DFT results

WC gives Al2BAs2Sb in Imm2 a ΔEf of -0.11 eV atom⁻¹. SevenNet-l3i5 (machine-learned potential) predicts that Sn3Si7 in I-4m2 (remark: without LO-TO splitting) has a highest phonon wavenumber at q = 0 (without LO–TO splitting) of 429 cm-1.